Simulation summary

When BaSr2Pt (space group #9) is calculated with r2SCAN, the electric field gradient (EFG) Vzz at barium nuclei is -7.56 ×10²¹ V/m², the electric field gradient asymmetry η at the barium nucleus is 0.35, the Ba quadrupolar coupling magnitude is 43.1 MHz and the highest NQR transition frequency for Ba is 22.0 MHz.
We ran r2SCAN+rVV10 on CaYInCl6 (space group P-31c) and found that its electric field gradient (EFG) Vzz at calcium nuclei is 0.37 ×10²¹ V/m², its electric field gradient asymmetry η at the calcium nucleus is 0.00, its Ca quadrupolar coupling magnitude is 0.368 MHz, its highest NQR transition frequency for Ca is 0.079 MHz, its electric field gradient (EFG) Vzz at yttrium nuclei is 0.26 ×10²¹ V/m² and its electric field gradient asymmetry η at the yttrium nucleus is 0.00.